alpha-Al2O3 (R-3c), Si on Al's site next to interstitial H, charge +1, spin 1/2, about C1 symmetry, nucleus: H with 2 Al at 1.91 to 1.96 Å and 6 O at 2.01 to 2.06 Å, part of the defect and with the most spin by HSE06 hybrid DFT (remark: this charge is never the stable one) → principal ¹H hyperfine value (smallest in size) 1407 MHz, principal ¹H hyperfine value (middle in size) 1409 MHz, principal ¹H hyperfine value (largest in size) 1432 MHz
baddeleyite-type HfO<sub>2</sub>, Sn–H defect pair (Sn<sub>Hf</sub>–H<sub>i</sub>), charge 0, spin 1/2, about C1 symmetry, nucleus: H with 1 O at 0.97 Å and 1 Hf at 2.38 Å, part of the defect, 2.67 Å from the atom with the most spin by HSE06 hybrid DFT (remark: this charge is never the stable one) → principal ¹H hyperfine value (smallest in size) 3.92 MHz, principal ¹H hyperfine value (middle in size) -4.34 MHz, principal ¹H hyperfine value (largest in size) -9.81 MHz
bixbyite In<sub>2</sub>O<sub>3</sub> (Ia-3), H–O defect pair (H<sub>i</sub>–O<sub>i</sub>), charge 0, spin 1/2, about C1 symmetry, nucleus: H with 1 O at 0.98 Å, part of the defect, 3.44 Å from the atom with the most spin by HSE06 hybrid DFT (remark: this charge is never the stable one) → principal ¹H hyperfine value (smallest in size) -0.65 MHz, principal ¹H hyperfine value (middle in size) -1.41 MHz, principal ¹H hyperfine value (largest in size) 4.21 MHz
m-ZrO<sub>2</sub>, H–H defect pair (H<sub>i</sub>–H<sub>i</sub>), charge -1, spin 1/2, about C1 symmetry, nucleus: H with 2 Zr at 1.92 to 2.07 Å and 2 O at 2.17 Å, part of the defect, 3.63 Å from the atom with the most spin by HSE06 hybrid DFT (remark: this charge is never the stable one) → principal ¹H hyperfine value (smallest in size) 1.04 MHz, principal ¹H hyperfine value (middle in size) -1.79 MHz, principal ¹H hyperfine value (largest in size) -2.34 MHz
α-quartz SiO<sub>2</sub> (P3<sub>2</sub>21), F–H defect pair (F<sub>i</sub>–H<sub>i</sub>), charge +1, spin 1/2, about C1 symmetry, nucleus: H with 1 O at 1.01 Å, part of the defect, 4.11 Å from the atom with the most spin by HSE06 hybrid DFT (remark: HSE06, which gave the structure, may spread the hole too far) → principal ¹H hyperfine value (smallest in size) -0.02 MHz, principal ¹H hyperfine value (middle in size) -0.41 MHz, principal ¹H hyperfine value (largest in size) 3.08 MHz
sinoite (Si<sub>2</sub>N<sub>2</sub>O), vacancy–H defect pair (v<sub>N</sub>–H<sub>i</sub>), charge +1, spin 1/2, about C1 symmetry, nucleus: H with 1 Si at 1.55 Å, part of the defect, 2.35 Å from the atom with the most spin by HSE06 hybrid DFT (remark: this charge is never the stable one) → principal ¹H hyperfine value (smallest in size) 71.1 MHz, principal ¹H hyperfine value (middle in size) 72.7 MHz, principal ¹H hyperfine value (largest in size) 136 MHz
zircon-type HfSiO<sub>4</sub>, vacancy–H defect pair (v<sub>O</sub>–H<sub>i</sub>), charge 0, spin 1/2, about Cs symmetry, nucleus: H with 1 Si at 1.47 Å and 1 Hf at 2.33 Å, part of the defect, 2.8 Å from the atom with the most spin by HSE06 hybrid DFT (remark: this charge is never the stable one) → principal ¹H hyperfine value (smallest in size) 11.5 MHz, principal ¹H hyperfine value (middle in size) -35.7 MHz, principal ¹H hyperfine value (largest in size) -41.5 MHz